First-principles data

o-phosphoric anhydride by r2SCAN => me* 0.55 m_e
Ca2LaMoO6 (#2) by r²SCAN+U => me* 3.00 m_e
CsAgTeS3 (P21/c) by r²SCAN+rVV10 => me* 1.40 m_e
YSc2N3 (#71) by r2SCAN => me* 0.24 m_e
ScOsO4 (#14) by r2SCAN => me* 2.00 m_e
C16H14N2O10 (#2) by r²SCAN+rVV10 => me* 3.70 m_e
Cs2Ge3Cl8 (#12) by r²SCAN+rVV10 => me* 1.50 m_e
C20H24N2 (#2) by r²SCAN+rVV10 => me* 29.00 m_e
TlYV2O8 (#119) by r2SCAN => me* 1.50 m_e
Li2GdIO6 (#148) by r2SCAN => me* 0.93 m_e
AgBi(CO3)2 (#15) by r2SCAN => me* 1.10 m_e
TlAuVCl6 (#1) by r²SCAN+U+rVV10 => me* 7.80 m_e